First-principles data

| Compound | System | Theory | Remark | Result |
|---|---|---|---|---|
| ZnO (P63mc) at a doping level of 1.2×10²¹ cm⁻³ (2.78% substitution of Zn by Re) | periodic array of neutral dopants, at the undoped r2SCAN lattice, site symmetry 1, no spin-orbit coupling | LAK on r²SCAN geometries | not checked against measurements; another form is close in energy, and other methods may prefer it | calculated mean energy of the lowest majority-spin impurity band in the gap above the valence band edge 0.19 eV; calculated E_min(IB, majority spin) − E_VBM for the lowest in-gap impurity band 0.17 eV; calculated top of the lowest majority-spin impurity band in the gap above the valence band edge 0.20 eV; occupancy f of the lowest majority-spin impurity band (IB) in the gap 100 %; percentage of the lowest majority-spin impurity band in the gap residing on Re 59 %; share on Re's neighbours of the lowest majority-spin impurity band in the gap 19 % |
| MgZnO2 in space group Pmc2₁ doped to 2.6×10²¹ cm⁻³ with Mo on the Mg sublattice (12.5% of sites) | ordered alloy, periodic array of neutral dopants, at the undoped r2SCAN lattice, site symmetry 1, no spin-orbit coupling | LAK on r²SCAN geometries | not checked against measurements; the host is distorted throughout the cell; another form is close in energy, and other methods may prefer it | calculated mean energy of the lowest majority-spin impurity band in the gap above the valence band edge 1.67 eV; calculated E_min(IB, majority spin) − E_VBM for the lowest in-gap impurity band 1.65 eV; calculated top of the lowest majority-spin impurity band in the gap above the valence band edge 1.69 eV; occupancy f of the lowest majority-spin impurity band (IB) in the gap 100 %; percentage of the lowest majority-spin impurity band in the gap residing on Mo 75 %; share on Mo's neighbours of the lowest majority-spin impurity band in the gap 17 % |